RPBE//r2SCAN+rVV10 gives the ligand transfer F* + SOCl2 → Cl* + SOFCl, which hands Cl to a top Si atom (originally bonded to 3 O and 1 F) on amorphous SiO2 with 4.1 F per nm² (1.45 nm² cell) (remark: not checked against measurements; one patch of a glass that a learned potential made; the surface is metastable, as it has a lower form) a binding energy of the reactant on the surface before reaction (negative if bound) of 0.33 eV, a reaction energy at infinite separation of both reactants and products of 0.53 eV, a ΔE from separated reactants to adsorbed products, prior to desorption of 1.34 eV and a product desorption energy of -0.80 eV.
DD-r2SCAN gives the Ti_Hf-N_i associate in monoclinic HfO2 (net spin 1 μB at charge -2 and 0 μB at charge -3, in a metastable form at charge -2) (remark: one charge is never the lowest (negative U); the same atoms are lower as another defect; the host also self-traps holes; from an extrapolated curve; such barriers missed their lab check, and real ones can be far lower) a classical hole-capture energy barrier from the crossing of the configuration-coordinate curves, initial charge -3 of 0.42 eV.
RPBE at r2SCAN's lattice gives N on Te's site next to a vacancy of Te in ZnTe (F-43m) (charge +1, Cs symmetry, local vibrational mode: the 3rd highest of 6 found about its light atoms, mainly a stretch of Zn-N) (remark: the structure may be metastable in r2SCAN; further local modes may be missing) a vibrational wavenumber in the harmonic approximation using a cell with 64 sites and a single k point of 460 cm⁻¹.
GGA-PBEsol predicts that intergranular diffusion of niobium along the Σ3(111)[1-10] symmetrical tilt boundary of bcc molybdenum (remark: the same calculation in r2SCAN missed its lab check) has an activation energy for migration of the Nb–vacancy pair on Mo sites along [1-10] of 1.36 eV, an activation energy for migration of the Nb–vacancy pair on Mo sites along [11-2] of 1.36 eV, a Nb interstitial(cy) migration barrier along [1-10] of 2.04 eV and a Nb interstitial(cy) migration barrier along [11-2] of 2.04 eV.
LC-ωPBE-D3(BJ)/SMD//B3LYP-D4 with no outer waters and a literature proton hydration energy predicts that the formation of neutral [Cd(C5H7O2)(OH)(H2O)2] from [Cd(C5H7O2)(H2O)5]⁺ in aqueous solution with release of H⁺ and 2 H2O (ligand, in any protonation state: acetylacetonate) (remark: the same calculation in ωB97M-V/SMD missed its lab check; the method's mean absolute error on like measurements is 4.1 log units) has a pK_a at 25 °C of 7.7.
RPBE predicts that diffusion of the interstitial C in bulk IrAl (remark: the same calculation in r2SCAN missed its lab check) has an Em of 0.15 eV.
rev-vdW-DF2 predicts that the reaction SiH* → H* + Si* on Si/Ti-terminated Ti5Si3(0001) (remark: this method missed its lab check; the program warned about an electronic state; the barrier may be too low, as DFT didn't follow the whole path) has a reaction barrier measured from the adsorbed reactant of 0.25 eV.
rev-vdW-DF2 gives an ordered monolayer of the alcohol C4H10O (R-OH → RO* + H*, R = butyl, H* on a surface anion) on bare tetragonal SrTiO3(001), TiO2-ended (4.95 molecules per nm², 3 per cell) (remark: protons moved, so the layer isn't quite the equation's product) a no. of gauche bonds in tails of 0 per cell, an average number of molecule–surface bonds of 1 per molecule and an avg. bond length, adsorbate O to substrate Ti of 1.97 Å.
PBEsol ΔSCF on HSE06 geometries gives a Si atom (bonded to 1 O at 1.65 Å, 1 Cl at 2.07 Å, 1 Si at 2.31 Å and 1 Ge at 2.32 Å; bonded to the added Cl; 0.8 Å into the Si0.5Ge0.5 from the Si0.5Ge0.5/SiO2 interface at the channel's upper face) at a Si dangling bond (backed by one Ge, one O and one Si) with added Cl (charge 0; 0.2 Å into the Si0.5Ge0.5 from the Si0.5Ge0.5/SiO2 interface at the channel's upper face) in a stack of HfO2/SiO2 on s-Si0.5Ge0.5(001) (pseudomorphic to Si) (remark: atoms' shifts narrowly missed their lab check; one small model of the interface; the alloy is an ordered stand-in; the frozen core made Si's shifts 12% too large in test molecules) a Si 2p core-level shift relative to the same atom in the defect-free structure of 0.64 eV, an initial-state contribution to the Si 2p core-level shift relative to the same atom without the defect of 0.70 eV and a screening part of the defect-induced Si 2p core-level shift (same atom, with vs. without the defect) of -0.06 eV.
TASK predicts that a V_O–H complex near the Si(001)/Si4O5N2 interface (0.6 Å into the Si from interface 2) (remark: one site in one model; shallow levels aren't counted; a nearby site is lower; a lower state of another sort isn't counted) has a q(EF = E_VBM), Si of 1 e and a stable defect charge at the n-type limit of the Si gap (EF = E_CBM) of -1 e.
HSE06 ΔSCF on r2SCAN+rVV10 geometries gives an N atom (bonded to N) of intact adsorbed N2O on clean monoclinic ZrO2(-111) slab (coverage 0.75 per nm²) (remark: not checked against measurements; less sure, as electrons probably drifted into a level that the hole pulls down) a N 1s binding energy shift relative to N bonded to N in gas-phase N2O of -0.95 eV.
G0W0@ωB97X-D3(BJ)//ωB97X-D3(BJ) predicts that gaseous NiF(dmap) (name: (1-dimethylamino-2-propoxo)fluoronickel) (remark: not checked against measurements) has a binding energy of the occupied level numbered 19 from the HOMO, degenerate sets counted once of 13.6 eV, a binding energy of the occupied level numbered 20 from the HOMO, degenerate sets counted once of 13.6 eV, a binding energy of the occupied level numbered 21 from the HOMO, degenerate sets counted once of 13.7 eV, a binding energy of the occupied level numbered 22 from the HOMO, degenerate sets counted once of 13.9 eV, a binding energy of the occupied level numbered 23 from the HOMO, degenerate sets counted once of 14.0 eV and a binding energy of the occupied level numbered 24 from the HOMO, degenerate sets counted once of 14.0 eV.
DD-PBE0 on r2SCAN geometries gives one additional W atom in an amorphous SiOₓ network with x = 1.5 (charge +2, Fermi level at mid-gap, mean over cells' lowest sites) (remark: not checked against measurements; the glass is a bond-switching model; the glass settled further in some cells) an E_sol (ref. free W atom) of -0.39 eV.
optB88-vdW//rev-vdW-DF2 gives WO2Cl2* dissociation into WOCl2* and O* on the Si-terminated (112) surface of tetragonal WSi2 with 5.6 preadsorbed I atoms per nm² (1.24 nm² cell) (remark: the same calculation in rev-vdW-DF2 missed its lab check on clean surfaces' barriers; the surface itself rearranges; the layer rearranges into a lower form than its reference; an adsorbed state may be short-lived; counts from the reactant's rearranged layer; the top may be too high, as its layer is in a higher form than the reactant's; may include a further rebuilding of the surface) a reaction barrier measured from the adsorbed reactant of 0.69 eV.
r²SCAN predicts that an isolated [110] wire in vacuum, 0.6 nm in diameter, of HfN (Fm-3m, cubic) (8 atoms per repeat, as Hf4N4, 300 K, current along the wire) (remark: not checked against measurements; magnetic here, unlike the bulk, perhaps spuriously; another spin state competes) has a ballistic conductance Gb of 1.04 G₀, a ballistic electrical conductance divided by cross-section area of 0.280 ×10¹⁵ S/m², a ballistic conductance per unit area relative to bulk of 0.243, a relative conductivity σ/σ_bulk (constant-τ approximation, same τ for both) of 0.123 and a relative contribution of the majority spin channel to the total ballistic conductance of 52 %.
optB88-vdW//rev-vdW-DF2 gives the CH3CHI adsorbate on the Ru(0001) slab with a pre-existing adlayer of 1.9 Cp rings/nm² (1.59 nm² cell) (remark: the same calculation in rev-vdW-DF2 missed its lab check on clean surfaces; an adsorbed state may be short-lived; the clean surface's cell may differ in width) an adsorption energy relative to that on the clean surface (positive = destabilized) of -0.01 eV.